Calculated properties

When Co8CuMoNb2 (P-4m2, no. 115) is calculated with MACE-MPA-0 (machine-learned potential), the bulk modulus is 205 GPa.
We ran PET-OMAD-S (machine-learned potential) on AsNa3Se4 (I-43m, no. 217) (in the unit cell of Na3PSe4) and found that its bulk modulus is 25 GPa.
When NbTaTi2W4 (P2/m, no. 10) is calculated with PBEsol, the bulk modulus is 230 GPa.
We ran PBE on HgSeTe2Zn2 (I-4m2, no. 119) and found that its bulk modulus is 44 GPa.
We ran SevenNet-0 (machine-learned potential) on CrNiO4Pd2 (P2/m, no. 10) and found that its bulk modulus is 112 GPa.
When HfO6PbSr2 (Fm-3m, no. 225) is calculated with r²SCAN+rVV10, the bulk modulus is 157 GPa.
We ran PET-MAD-S 1.6 (machine-learned potential) on GaIn3P3Sb (Pm, no. 6) and found that its bulk modulus is 59 GPa.
When AgAl4Au (Cccm, no. 66) is calculated with PET-OMat-S (machine-learned potential), the bulk modulus is 87 GPa.
When Ag2NbS6Ta (Pmc2_1, no. 26) is calculated with MACE-MPA-0 (machine-learned potential), the bulk modulus is 22 GPa.
When Hf2MoO8Zr (Amm2, no. 38) is calculated with PET-OMat-S (machine-learned potential), the bulk modulus is 175 GPa.
When LuH2 (Fm-3m) (on the lattice of LaH2) is calculated with PBEsol, the bulk modulus is 15 GPa.
We ran MACE-MPA-0 (machine-learned potential) on AuInS2 (P3m1, no. 156) and found that its bulk modulus is 32 GPa.